Zr3Si (210) surface (space group P4_2/n) by r2SCAN → surface formation energy 1.96 J m⁻²
MoIn23As7Te24Se (110) surface (space group Cm) by r2SCAN+rVV10 → surface formation energy 0.42 J m⁻²
Co2Ti2GeTe (213) surface (space group I-42d), no spin by r2SCAN (remark: may be polar) → surface formation energy 1.96 J m⁻²
Ac3O6B (021) surface (space group Cmc2_1) by r2SCAN → surface formation energy 0.63 J m⁻²
Ir3Os3Re (101) surface (space group Pbcm) by r2SCAN → surface formation energy 3.25 J m⁻²
Ti2LaRaO6 (100) surface (space group Pm-3m) by r2SCAN+rVV10 → surface formation energy 1.28 J m⁻²
Ba6PdCu (space group P-31c), (10-11) surface by r2SCAN → surface formation energy 0.42 J m⁻²
Pt2Ge (02-21) surface (space group P-3) by r2SCAN → surface formation energy 1.27 J m⁻²